Calculated properties

When thermal ALD of iridium on Ir(111) from (1,5-cyclooctadiene)(cyclopentadienyl)iridium and (CH$_3$)$_3$CNH$_2$ (doses: 10 Pa for 2 s then 100 Pa for 10 s, with 5 s purges, cod: 1,5-cyclooctadiene) is calculated with a mean-field microkinetic model on r2SCAN+rVV10//rev-vdW-DF2 (worse than guessing on published processes) (remark: this model missed its lab check; the model has no sink for the precursor's carbon, so any that stays limits growth; no growth of Ir, with solid C favoured; that may be false, as this functional puts deposition too far uphill; not yet steady), the net growth per cycle (GPC) of Ir at 100 °C is 0.00 atoms/nm² and the net growth per cycle (GPC) of Ir at 300 °C is 0.00 atoms/nm².